Within r2SCAN+rVV10, orthorhombic MgGeZn₂O₄ (Pmm2) (cell parameters taken from MgSnZn₂O₄) is found to have a softest optical mode frequency at q = 0 (negative if unstable) of 85.90 cm^-1.